[ωB97X-D3(BJ)] product complex (PC) for MoH(O)2Br + H2 → MoH2(O)2 + HBr (protolysis, gas phase), singlet spin state: interatomic distance R(Mo-Br) for the bond cleaved during the reaction = 2.74 angstrom, Mayer bond order of the Mo–Br bond broken in the reaction = 0.45, length of the hydrogen–hydrogen bond that breaks during the reaction = 2.55 angstrom, Mayer index for the H–H bond that undergoes scission = 0.00, Mo-H internuclear distance for the bond formed in going from reactants to products = 1.71 angstrom, Mayer bond index of the Mo-H bond that the reaction creates = 0.91
[CCSD(T)//ωB97X-D3(BJ)] gas-phase dissociative electron attachment e⁻ + InF3(NCMe) → InF3⁻ + MeCN, NCMe: acetonitrile (remark: not checked against measurements): thermodynamic threshold energy at 0 K = -1.31 eV